Simulation summary

We ran HSE06 hybrid DFT on a Si vacancy with added 2 H near the interface of SiO2 on the polar faces of 4H-SiC (3.2 Å into the 4H-SiC from interface 1, the Si face, (0001), of 4H-SiC against SiO2) (remark: one site in one model) and found that its total spin magnetisation in charge state -1 is 1 Bohr magnetons and its peak single-atom spin from Hirshfeld population analysis, on C, in the -1 charge state is 0.56 Bohr magnetons.
When L12 Rh$_{3}$Zr (space group #221) is calculated with r2SCAN + spin-orbit coupling (remark: not checked against measurements), the areal ballistic conductance for transport normal to the (001) plane is 0.979 ×10¹⁵ S/m², the areal ballistic conductance for transport normal to the (110) plane is 1.00 ×10¹⁵ S/m², the areal ballistic conductance for transport normal to the (111) plane is 1.03 ×10¹⁵ S/m² and the average Sharvin conductance per unit area over all plane orientations is 1.01 ×10¹⁵ S/m².
We ran harmonic transition-state theory on r2SCAN+rVV10//rev-vdW-DF2 on the decomposition of adsorbed Ti(CH₃C(CH₂)CH₃)I3 into adsorbed TiI₃ and adsorbed CH₃C(CH₂)CH₃ on the Al-terminated (110) surface of Al₃Ti (remark: the same calculation in rev-vdW-DF2 missed its lab check on barriers; may include the slab's own magnetism; the saddle has no imaginary mode on a rigid slab) and found that its lg(k$_{fwd}$/s⁻¹) at 200 °C is 10.7, its lg(k$_{fwd}$/s⁻¹) at 300 °C is 11.2 and its lg(k$_{fwd}$/s⁻¹) at 400 °C is 11.5.
When the band of the Si-O stretch of OH bonded to Si (mixed with the bend of CH bonded to two C and Hf; motion of the slab's own bonds; the lower in wavenumber of 2 such; 2 modes per cell) at the reacting site after the step O-H* + HfCp(NMe2)3 → O-Hf(C5H5)(NMe2)2* + HNMe2 on alpha-cristobalite SiO$_{2}$ (101) surface carrying 4.9 × 10¹⁴ single silanols/cm² (computational cell 1.6 nm² in area) is calculated with DFT (PBEsol) (remark: such values missed their lab check in r2SCAN+rVV10; the product may have lower forms), the intensity-weighted centroid of the harmonic frequencies is 897 cm-1.
We ran r2SCAN-D4/SMD//B3LYP-D4 on Si–O bond cleavage in SiF$_{3}$-OGe(OH)$_{3}$ (a cluster model of SiGe oxide) by H$_{3}$PO$_{4}$ in aqueous solution (1 M etchant, 3 more waters treated explicitly, associative channel) (remark: this method missed its lab check; in ωB97M-V/SMD it lies below a neighboring minimum, so is no barrier from that side) and found that its G(TS1) − G(separated reactants) for Si–O formation at 25 °C is 8.0 kJ mol⁻¹ and its free energy of the H-transfer transition state TS4 relative to the isolated reactants at 25 °C is 17.8 kJ mol⁻¹.
When an O vacancy holding one H in amorphous In-Ga-Zn oxide (In:Ga:Zn = 4:2:3) (mean over sites) is calculated with DD-PBE0 (remark: a learned potential made the glass; not checked against measurements; leaves out levels buried in the valence band, so may be too shallow; some of its traps are shallow in r2SCAN, and may ionise in a larger cell), the occupied Kohn–Sham defect level relative to the CBM, q = -1 is -1.56 eV.
We ran DFT-LDA on polar Pca2₁ Hf$_{0.5}$Zr$_{0.5}$O$_{2}$ containing Ga on 12.5% of cation sites together with compensating O-site vacancies on 3.12% of O sites ((001)-oriented film at -2% biaxial strain, single Hf$_{14}$Zr$_{14}$Ga$_{4}$O$_{62}$ special quasirandom structure) (remark: not checked against measurements) and found that its lattice parameter a is 5.088 Å, its unit-cell edge b is 4.875 Å and its c lattice parameter is 5.077 Å.
We ran DD-PBE0 on HSE06 geometries on a vacancy of Si next to interstitial H in 4H-SiC (space group P63mc) (4H polytype, charge -1, spin 1, on the hexagonal site of Si, about C3v symmetry, nucleus: C with 4 Si at 1.88 to 1.90 Å, 2.97 Å from the atom with the most spin, mean of 6 alike) and found that its A$_{iso}$(¹³C) is 6.01 MHz, its axial component b of the carbon-13 hyperfine tensor (A∥ = a + 2b) is 2.11 MHz and its Voronoi spin population of the atom is 0.037 electrons.